Calculated properties

## Gd₂Ni₂In(001) (#65)
RPBE results
ΔE_ads(CH₃) at the RPBE level: 0.34 eV